First-principles data

Compound	Symmetry	System	Method	Average magnitude of the local W spin moment (atomic spheres) [Bohr magnetons]
Zr0.619W0.381S2	#164	randomly substituted solid solution	r²SCAN+rVV10	0.24